{"compound": "tetragonal ZrIn2I6", "space_group": "#87", "method": "optB86b-vdW", "E_form [eV per atom]": -0.72}
{"compound": "monoclinic magnesium tetraphosphide", "space_group": "#14", "method": "DFT (r2SCAN)", "ρ_calc [g cm⁻³]": 2.50, "energy above the convex hull of competing phases [meV per atom]": -109, "E_coh [eV per atom]": 3.45, "experimental value": "MgP4 (CdP4 type, P21/c): density = 2.56 g/cm³ (powder, directly measured density)"}